Simulation summary

When chlorine incorporated on the selenium sublattice (ClSe) in Cu2CdSnS2Se2 in No. 42 (1 in 8) is calculated with DFT-PBEsol, the substitution energy is 0.07 eV. When indium incorporated on the gold sublattice (InAu) (6-fold site) in Ni3Au3Te8 in No. 166 (1 in 6) is calculated with r2SCAN+SOC (remark: doubtful: it includes the strain energy of another functional's geometry), the substitution energy is -0.53 eV. When Mn substituting for V (site 6 of 6) in MgV2O4 in P3m1 (1 in 12) is calculated with vdW-DF-cx (remark: doubtful: it includes the strain energy of another functional's geometry), the substitution energy is 0.79 eV. We ran TM on Al substituting for B (site 2 of 2) in Ca4LuB3O10 in Cm (1 in 6) (remark: doubtful: it includes the strain energy of another functional's geometry) and found that its substitution energy is 0.43 eV. When C substituting for N (site 4 of 4) in Ga3AlN4 in R3m (1 in 16) is calculated with DFT (LDA) (remark: doubtful: it includes the strain energy of another functional's geometry), the substitution energy is 5.07 eV. When copper incorporated on the palladium sublattice (CuPd) (next to 8 Pd and 4 Te) in Pd5Au2Te in No. 12 (1 in 20) is calculated with DFT-r2SCAN, the substitution energy is -0.04 eV. We ran BEEF-vdW on bismuth incorporated on the tin sublattice (BiSn) (site 1 of 3) in Ba2CuZn3Sn4 in No. 21 (1 in 12) (remark: doubtful: it includes the strain energy of another functional's geometry) and found that its substitution energy is 0.10 eV. When cadmium incorporated on the silicon sublattice (CdSi) (next to 3 Co and 6 Ti) in TiCoSi in No. 189 (1 in 9) is calculated with SOGGA11 (remark: doubtful: it includes the strain energy of another functional's geometry), the substitution energy is 3.35 eV. When Ca substituting for Lu in LuCuSi in P63/mmc (1 in 8) is calculated with DFT-HSE06, the substitution energy is 0.82 eV. We ran MACE-MPA-0 (machine-learned potential) on platinum incorporated on the silicon sublattice (PtSi) in beta-molybdenum disilicide (1 in 18) and found that its substitution energy is 0.80 eV. We ran r2SCAN+SOC on selenium incorporated on the phosphorus sublattice (SeP) (next to 3 Nb and 3 Ti) in TiNb3C2P2 in No. 156 (1 in 8) (remark: doubtful: it includes the strain energy of another functional's geometry) and found that its substitution energy is 0.24 eV. When La substituting for V in VRh3 in Pm-3m (1 in 8) is calculated with OFR2 (remark: doubtful: it includes the strain energy of another functional's geometry), the substitution energy is 0.84 eV.